Crystal	Space group	Method	Average nearest-neighbor distance at the 4-coordinate Bi site [Å]
CuAlBi₂P₂	C2, monoclinic	GGA-PBEsol	2.758
Au₂BiAsO₈	C2, monoclinic	GGA-PBE	2.110